Calculated properties

* AgPTe<sub>3</sub> in #12: GGA-PBE mean shortest distance from Te to any other atom 2.569 Å